## ScAgSSe in R3m, no. 160
DFT (LDA) results
harmonic average of the effective mass of holes over crystal directions: 0.339 mₑ

## MgCuGaSe₃ in Cm, no. 8
DFT (r2SCAN) results
remark: doubtful
harmonic average of the effective mass of holes over crystal directions: 0.811 mₑ

## LiNbIrGa in F-43m
TASK results
harmonic average of the effective mass of holes over crystal directions: 0.268 mₑ

## K₃LiO₂ in Pn3̄m, no. 224
DFT (PBEsol) results
harmonic average of the effective mass of holes over crystal directions: 3.841 mₑ
largest normal-mode wavenumber at the simulation cell's Brillouin-zone center: 354.2 cm^-1